Simulation summary

Within one-shot HSE06 on r2SCAN+rVV10 orbitals and geometries, a substrate-free HfO2 film 6 cation layers thick, cut parallel to the (001) plane of the monoclinic P21/c crystal (2×1 cell, bare, doped with 2 Y for Hf and 1 O vacancy per 53 Å² cell, dopants in the middle layers) (remark: not checked against measurements; the doped film is only metastable) is found to have a dopant solution energy (bixbyite Y2O3 consumed, monoclinic HfO2 formed) of 0.818 eV per Y.

a free-standing α-Al2O3(0001) thin film (corundum, R-3c, 7 cation layers) (indexed on a 4.8 × 4.8 × 13.0 Å cell, 2×2 cell, bare, doped with 1 Y for Al per 78 Å² cell, dopants in the second cation layer) was studied in r2SCAN+rVV10 (remark: not checked against measurements), where its solution energy (taking up bixbyite Y2O3 and giving off corundum) equals 2.510 eV per Y and its ΔE_vac(doped) − ΔE_vac(undoped) with ΔE_vac taken as dopant-side face minus far face equals -0.18 eV.

an unsupported 6-cation-layer ZrO2 (101) slab cleaved from the tetragonal P42/nmc phase (indexed on a 3.6 × 3.6 × 5.2 Å cell, 1×2 cell, bare, doped with 2 Y for Zr and 1 O vacancy per 91 Å² cell, dopants in the second cation layer) was studied in r2SCAN+rVV10 (remark: not checked against measurements), where its dopant solution energy (bixbyite Y2O3 consumed, monoclinic ZrO2 formed) equals -0.559 eV per Y and its ΔE_vac(doped) − ΔE_vac(undoped) with ΔE_vac taken as dopant-side face minus far face equals -0.54 eV.